Calculations on NiTeS (space group P21) with r2SCAN+rVV10 yield a density of 6.05 g/cm³, a decomposition energy (negative if stable) of 121 meV/atom and a cohesive energy of 3.73 eV per atom.

Calculations on (HClO)(BrClO) (space group P2₁) with DFT-HSE06 yield a computed direct band gap of 3.09 eV.

Calculations on KNbSe2 (space group P63/mmc) with DFT-PBE yield a computed direct band gap of 1.11 eV.

With DFT-r2SCAN, we obtain for ZnMnS2 (space group Pmc21) a heat of formation of -1.0 eV per atom.

With r2SCAN+U, we obtain for CePa₂O₇ (space group R-3m) a density of 8.76 g/cm³.

With r2SCAN+U, we obtain for PbMnF₆ (space group R-3) a computed band gap of 3.0 eV.

Calculations on SrPd₂AuZn₂ (space group Cmmm) with DFT-r2SCAN yield a decomposition energy (negative if stable) of 44 meV/atom and a DOS(EF) of 0.37 per eV per atom.

Calculations on LiCaYF6 (space group P-6) with DFT-r2SCAN yield an average volume per atom of 12 Å3/atom.

With r2SCAN+rVV10, we obtain for LiRuIF₅ (space group P-1) a heat of formation of -2.0 eV per atom.

With r2SCAN+rVV10, we obtain for CsAgF5 (space group P21) a heat of formation of -1.7 eV per atom.

With r2SCAN+rVV10, we obtain for CaEuH₂Se (space group P3m1) an average volume per atom of 19 Å3/atom.

With DFT-PBE, we obtain for Cs₃MnCl₆ (space group P2₁/c) a computed band gap of 0.4 eV.